DFT results

1. TiCo (Pnma), (010) face, slab thickness = 12.2 Å: HSE06 calculated electronic band gap 0.00 eV [observed: bulk TiCo (Pm-3m): band gap 0 eV (a metal, no gap)]
2. LaYGe3 (Cmcm): HSE06 calculated electronic band gap 0.00 eV
3. Hf5Si4 (P41212), Zr substituting for Hf (6-fold site), 1 in 20: r2SCAN substitution energy -0.10 eV
4. Co2PtNi3Al6 (P2/m), (100) face, slab thickness = 6.1 Å: AM05 maximum local spin moment 0.001 Bohr magnetons
5. Ba2PbBr3I3 (P-62m): HSE06 average volume per atom 35.8 A^3/atom
6. In4P3Sb (P1), neutral P vacancy (site 1 of 3), 32-atom cell, from the pure elements: r2SCAN+rVV10 (remark: doubtful: it includes the strain energy of another functional's geometry) E_form 2.81 eV
7. CoAg3C6N6 (P-31m), N_{C} (q = 0) defect, relative to the pure elements, supercell of 32 atoms: HSE06 (remark: doubtful: it includes the strain energy of another functional's geometry) E_form 0.46 eV
8. Co4SiGe (Pmc21), neutral Ge-on-Co antisite (next to 8 Co, 2 Ge and 3 Si), 24-atom cell, from the pure elements: r2SCAN E_form 1.73 eV
9. Co4Ni3Ag (P2/m), V_{Ni} (q = 0) defect (next to 8 Co and 4 Ni), 32 atoms per supercell: r2SCAN average outward displacement of the defect's nearest neighbors -0.029 Å, maximum change in position of a host atom 0.087 Å
10. La2NiS (Cmcm), (001) face, slab thickness = 4.1 Å: r2SCAN (remark: doubtful: it includes the strain energy of another functional's geometry) surface energy σ 0.99 J/m²
11. TiV4W (F-43m): HSE06 density of electronic states g(E) within roughly 0.4 eV on either side of the Fermi level 1.151 states/eV per atom
12. MgSc4C2S (P-6m2), V_{S} (q = 0) defect, 32 atoms per supercell: PBEsol density of electronic states g(E) within roughly 0.4 eV on either side of the Fermi level 0.619 states/eV per atom
13. YC3O6H3 (R3m), V_{C} (q = 0) defect, 26 atoms per supercell: HSE06 maximum change in position of a host atom 0.752 Å
14. RhTeBr, V_{Te} (q = 0) defect in a sheet, 36 atoms per supercell: PBEsol vertical distance between the top and bottom atoms 5.014 Å, average outward displacement of the defect's nearest neighbors 0.045 Å, maximum change in position of a host atom 0.378 Å
15. La2AsSe (P4/mmm), Se_{i} (q = 0) defect, 32 atoms per supercell: vdW-DF3-opt1 density of electronic states g(E) within roughly 0.4 eV on either side of the Fermi level 0.341 states/eV per atom
16. MgAu5As (P4/mmm), Zn_{Au} defect (10-fold site), substituted fraction x = 1/20: PBEsol density of electronic states g(E) within roughly 0.4 eV on either side of the Fermi level 0.349 states/eV per atom